Compound  Symmetry  Functional  Hill-averaged shear modulus GH [GPa]  Hill-averaged Young's modulus [GPa]  Highest Gamma-point phonon wavenumber of the calculated cell [cm-1]  Formation energy referenced to the I-4m2 phases of BaMgGa3 and BaCdGa3 [meV atom⁻¹]  Hill-averaged Poisson ratio  Polycrystalline longitudinal sound velocity [km s⁻¹]
intermetallic Ba2MgCdGa6  C222  PET-OMAD-S (machine-learned potential)  25.63  64.54  225.7  0.004  0.259  3.630